low-density amorphous InGaZnO<sub>4</sub> (5.24 g/cm³), O atom (bonded to 3 In and 1 Zn at 2.04 to 2.16 Å), pristine structure from quench run 4; r2SCAN with semicore states (remark: such values missed their lab check; a learned potential made the glass); ¹⁷O quadrupolar coupling constant C_Q -0.83 MHz